monoclinic Ba3In2As4 (C2/c) by r2SCAN+rVV10 => mean Ba on-site force constant 57 N/m, mean In on-site force constant 113 N/m, mean As on-site force constant 95 N/m
monoclinic BaSrCa2Se4 (P2/m) by r2SCAN+rVV10 => mean Ba on-site force constant 90 N/m, mean Sr on-site force constant 72 N/m, mean Ca on-site force constant 69 N/m, mean Se on-site force constant 76 N/m
Hg2ZnSe3 (Cc) by r2SCAN+rVV10 => mean Hg on-site force constant 69 N/m, mean Zn on-site force constant 94 N/m, mean Se on-site force constant 120 N/m
triclinic Na3CoO3 (P-1) by r2SCAN+U => mean Na on-site force constant 63 N/m, mean Co on-site force constant 339 N/m, mean O on-site force constant 163 N/m
In2O(PO4) (P-1) by r²SCAN => mean In on-site force constant 212 N/m, mean P on-site force constant 980 N/m, mean O on-site force constant 304 N/m
KZnBe3F9 (P-6c2) by r²SCAN => mean K on-site force constant 35 N/m, mean Zn on-site force constant 187 N/m, mean Be on-site force constant 301 N/m, mean F on-site force constant 158 N/m
TaCl4F (I-4) by r2SCAN+rVV10 => mean Ta on-site force constant 422 N/m, mean Cl on-site force constant 112 N/m, mean F on-site force constant 127 N/m
rhombohedral CuZnF6 (R-3) by r²SCAN => mean Cu on-site force constant 477 N/m, mean Zn on-site force constant 210 N/m, mean F on-site force constant 111 N/m
orthorhombic CaCu2O3 (Pmmn) by r²SCAN => mean Ca on-site force constant 141 N/m, mean Cu on-site force constant 229 N/m, mean O on-site force constant 169 N/m
Bi4SnS7 (P-3m1) by r2SCAN+rVV10 => mean Bi on-site force constant 96 N/m, mean Sn on-site force constant 54 N/m, mean S on-site force constant 73 N/m
orthorhombic CuGaSeS (I212121) by r²SCAN => mean Cu on-site force constant 64 N/m, mean Ga on-site force constant 161 N/m, mean Se on-site force constant 155 N/m, mean S on-site force constant 157 N/m
tetragonal Mg4Te3Se (P-4m2) by r2SCAN+rVV10 => mean Mg on-site force constant 84 N/m, mean Te on-site force constant 98 N/m, mean Se on-site force constant 97 N/m
orthorhombic lithium beryllium silicate (C2221) by r²SCAN => mean Li on-site force constant 82 N/m, mean Be on-site force constant 251 N/m, mean Si on-site force constant 768 N/m, mean O on-site force constant 323 N/m
Sr2GeO4 (Pna21) by r²SCAN => mean Sr on-site force constant 115 N/m, mean Ge on-site force constant 599 N/m, mean O on-site force constant 205 N/m
trigonal YSc2N3 (P-3m1) by r²SCAN => mean Y on-site force constant 256 N/m, mean Sc on-site force constant 205 N/m, mean N on-site force constant 174 N/m
rhombohedral AgCuF6 (R-3) by r²SCAN => mean Ag on-site force constant 358 N/m, mean Cu on-site force constant 376 N/m, mean F on-site force constant 120 N/m